Calculated properties

| crystal | space group | system | theory | remark | ΔE_sub [eV] |
|---|---|---|---|---|---|
| V2O5 | P-1 | Ca substituting for V (5-fold site), 1 in 8 | r2SCAN+rVV10 | doubtful: it includes the strain energy of another functional's geometry | 5.01 |